Simulation summary

[DD-r2SCAN] zinc-blende Si0.5Ge0.5, Si self-interstitial, ordered phase of the alloy, minimum-energy defect configuration at each q (remark: not checked against measurements): isotropic elastic dipole in charge state +2 with the Fermi level at the VBM (positive for lattice expansion) = 8.7 eV
[RPBE-D3//r2SCAN+rVV10] HI on the bare (101) surface of anatase TiO2, undissociated, 0.86 molecules/nm² (remark: not checked against measurements; at best metastable, as a reacted form is lower in r2SCAN+rVV10): adsorption energy, defined as E(adsorbate/surface) − E(surface) − E(free adsorbate) = -0.43 eV